Simulation summary

tetragonal AlGa₁₀ZnHf₄ in P4mm, No. 99 | r2SCAN+rVV10 | crystal density 9.49 g/cc | E_compound − E_competing phases 25 meV atom⁻¹ | crystal binding energy relative to isolated atoms 4.33 eV/atom | DOS at the Fermi level 0.21 per eV per atom
monoclinic Nb₂CuTe₄ in Pm, No. 6 | r2SCAN+rVV10 | crystal density 7.36 g/cc | E_compound − E_competing phases 18 meV atom⁻¹ | crystal binding energy relative to isolated atoms 4.41 eV/atom | DOS at the Fermi level 0.43 per eV per atom
hexagonal SnRbIO₆ in P6₃22, No. 182 | DFT-r2SCAN | crystal density 4.61 g/cc | E_compound − E_competing phases 25 meV atom⁻¹ | crystal binding energy relative to isolated atoms 3.63 eV/atom
orthorhombic Pt₃Li₃As₂ in Cmcm, No. 63 | DFT-r2SCAN | crystal density 10.30 g/cc | E_compound − E_competing phases 58 meV atom⁻¹ | crystal binding energy relative to isolated atoms 4.07 eV/atom | DOS at the Fermi level 0.23 per eV per atom
Fe47GaGe16 in I4/mmm | DFT-r2SCAN | crystal density 8.09 g/cc | E_compound − E_competing phases 13 meV atom⁻¹ | crystal binding energy relative to isolated atoms 4.50 eV/atom | DOS at the Fermi level 0.41 per eV per atom
orthorhombic SnPtS in Pca2₁, No. 29 | DFT-r2SCAN | crystal density 9.82 g/cc | E_compound − E_competing phases -100 meV atom⁻¹ | crystal binding energy relative to isolated atoms 4.63 eV/atom; vs lab value: SnPtS (orthorhombic): density = 10.06 g/cm³ (X-ray density)
rhombohedral ZnNi₆Nb₆ in R3̄m, No. 166 | DFT-r2SCAN | crystal density 8.96 g/cc | E_compound − E_competing phases -4 meV atom⁻¹ | crystal binding energy relative to isolated atoms 5.46 eV/atom | DOS at the Fermi level 0.89 per eV per atom
tetragonal V₄SrO₉ in P4/n, No. 85 | r2SCAN+rVV10 | crystal density 4.07 g/cc | E_compound − E_competing phases 47 meV atom⁻¹ | crystal binding energy relative to isolated atoms 6.19 eV/atom
trigonal MoTeSe in P3̄m1, No. 164 | r2SCAN+D4 | crystal density 7.20 g/cc | E_compound − E_competing phases 29 meV atom⁻¹
tetragonal InLiO₂ in I4₁/amd, No. 141 | DFT-r2SCAN | crystal density 5.86 g/cc | E_compound − E_competing phases -42 meV atom⁻¹ | crystal binding energy relative to isolated atoms 4.36 eV/atom
orthorhombic AuPSe in Pnma, No. 62 | DFT-r2SCAN | crystal density 7.67 g/cc | E_compound − E_competing phases 122 meV atom⁻¹ | crystal binding energy relative to isolated atoms 3.13 eV/atom | DOS at the Fermi level 0.13 per eV per atom
Fe4CoSiB2 in I4/mcm | DFT-r2SCAN | crystal density 7.12 g/cc | E_compound − E_competing phases 83 meV atom⁻¹ | crystal binding energy relative to isolated atoms 5.27 eV/atom | DOS at the Fermi level 0.72 per eV per atom